{"formula": "rhombohedral Nb3MoO6", "sg": "#146", "xc": "PET-OMat-S (machine-learned potential)", "elastic constant C11 [GPa]": 218.1, "elastic constant C12 [GPa]": 210.4, "elastic constant C13 [GPa]": 203.9, "elastic constant C33 [GPa]": 297.9, "elastic constant C44 [GPa]": 130.0}